Simulation summary

According to HISS, RhSn4(001) surface (I41/acd, No. 142) (film 5.8 angstroms in thickness) has a DOS within ~0.2 eV of EF of 0.434 states/eV per atom. According to HSE06, a (110) thin film of Ti4CuZn (~10 Å thick, outermost Cu replaced by Ag) has a DOS within ~0.2 eV of EF of 0.419 states/eV per atom, a spin polarization around the Fermi energy of 14.58 % and a largest atomic spin magnetic moment of 1.233 μB.